Calculated properties

r²SCAN+rVV10 on rev-vdW-DF2 geometries run on bare Ti(0001), ordered monolayer of the amine C12H27N (R-NH2 → RNH2*, R = dodecyl), 5.39 molecules per nm², 2 per cell (remark: this kind of calculation missed its lab check; r2SCAN+rVV10's magnetism here may be an artefact; such changes were mostly too negative; without spin, though the layer may be magnetic; its size may be too small, as electrons may leak into the layer) finished: ΔΦ = -3.20 eV